DFT results

According to rev-vdW-DF2, solid Co(C6H12N3S2)3 (C6H12N3S2 has SMILES CN(C)C(=S)N=C([S-])N(C)C) (molecular crystal, space group Pca21, 4 formula units per primitive cell) has a mean Co-S bond length of 2.243 Å, a closest approach of nitrogen and hydrogen atoms in different molecules of 2.30 Å, a closest approach of carbon and hydrogen atoms in different molecules of 2.45 Å and a closest approach of sulfur and hydrogen atoms in different molecules of 2.72 Å.